Computed values

transition-state theory on rev-vdW-DF2//r2SCAN+rVV10 run on bare Ru(0001), reaction Et2S → C2H5S* + C2H5* (Et2S = diethyl sulfide), 1.01 nm² cell, gas at 10 Pa (remark: this method missed its lab check on sticking probabilities; a lower path may exist; with estimated vibrations) finished: log10 of the rate constant from the adsorbed state in s⁻¹ at 250 °C = 5.4